Computed values

When trigonal Zn4STe3 (P3m1) is calculated with r2SCAN, the volume is 26 Å³/atom.
We ran PBEsol on rhombohedral ScAgTe2 (R3m) and found that its volume is 28 Å³/atom.
When rhombohedral Pb2CdSnTe4 (R3m) is calculated with optB88-vdW, the volume is 34 Å³/atom.
We ran LDA on TiAl3-type Pd3In (I4/mmm) and found that its volume is 15 Å³/atom.